{"formula": "gas-phase reaction AlMe3(py) → AlMe3 + pyridine", "case": "py: pyridine", "xc": "CCSD(T)//PBE0-D3(BJ)", "bond dissociation enthalpy (BDE) at 298 K [kJ mol⁻¹]": 111.4}
{"formula": "gas-phase reaction GaMe2(dmae) → GaMe2 + dmae", "case": "dmae: 2-dimethylaminoethoxo", "xc": "CCSD(T)//PBE0-D3(BJ)", "remark": "not checked against measurements", "bond dissociation enthalpy (BDE) at 298 K [kJ mol⁻¹]": 484.3}
{"formula": "gas-phase reaction MnCp(CO)2(PH3) → MnCp(CO)2 + PH3", "xc": "CCSD(T)//PBE0-D3(BJ)", "remark": "a ground state's spin is unsure", "bond dissociation enthalpy (BDE) at 298 K [kJ mol⁻¹]": 181.7}
{"formula": "gas-phase reaction Ti(SiH3)(OMe)3 → Ti(OMe)3 + SiH3", "xc": "PBE0-D3(BJ)", "remark": "not checked against measurements", "bond dissociation enthalpy (BDE) at 298 K [kJ mol⁻¹]": 196.6, "ΔrS(298 K, 1 bar) [J/(mol K)]": 192}
{"formula": "gas-phase reaction GaMe2(Me-amd) → GaMe2 + Me-amd", "case": "Me-amd: N,N'-dimethylacetamidinato", "xc": "CCSD(T)//PBE0-D3(BJ)", "remark": "not checked against measurements; the program warned about an electronic state", "bond dissociation enthalpy (BDE) at 298 K [kJ mol⁻¹]": 432.3}
{"formula": "gas-phase reaction Ti(NMe2)(OH)3 → Ti(NMe2)(OH)2 + OH", "xc": "ωB97M-V//PBE0-D3(BJ)", "remark": "not checked against measurements", "bond dissociation enthalpy (BDE) at 298 K [kJ mol⁻¹]": 431.7, "Gibbs free energy of reaction at 298 K and 1 bar [kJ mol⁻¹]": 388, "Gibbs free energy of reaction at 500 K and 1 bar [kJ mol⁻¹]": 358, "Gibbs free energy of reaction at 700 K and 1 bar [kJ mol⁻¹]": 329}
{"formula": "gas-phase reaction W(CO)5(N2) → W(CO)4(N2) + CO", "xc": "PBE0-D3(BJ)", "remark": "this method missed its lab check", "bond dissociation enthalpy (BDE) at 298 K [kJ mol⁻¹]": 194.2, "ΔrS(298 K, 1 bar) [J/(mol K)]": 165}
{"formula": "gas-phase reaction GaMe2(NH2) → GaMe2 + NH2", "xc": "ωB97M(2)//PBE0-D3(BJ)", "remark": "not checked against measurements", "bond dissociation enthalpy (BDE) at 298 K [kJ mol⁻¹]": 397.8}
{"formula": "the gas-phase reaction GaMe2(tBu) → GaMe2 + tBu", "xc": "ωB97M(2)//PBE0-D3(BJ)", "remark": "not checked against measurements", "bond dissociation enthalpy (BDE) at 298 K [kJ mol⁻¹]": 275.4}
{"formula": "gas-phase reaction BF3(AsH3) → BF3 + AsH3", "xc": "r²SCAN-D4//PBE0-D3(BJ)", "remark": "this method missed its lab check; a ligand is only loosely held", "bond dissociation enthalpy (BDE) at 298 K [kJ mol⁻¹]": 7.4}
{"formula": "the gas-phase reaction CoCp(CO)(NCMe) → CoCp(NCMe) + CO", "case": "NCMe: acetonitrile", "xc": "CCSD(T)//PBE0-D3(BJ)", "remark": "a ground state's spin is unsure; a large T1 diagnostic", "bond dissociation enthalpy (BDE) at 298 K [kJ mol⁻¹]": 154.0}
{"formula": "the gas-phase reaction Ge2H6 → GeH2(GeH3) + H", "xc": "r²SCAN-D4//PBE0-D3(BJ)", "bond dissociation enthalpy (BDE) at 298 K [kJ mol⁻¹]": 333.1}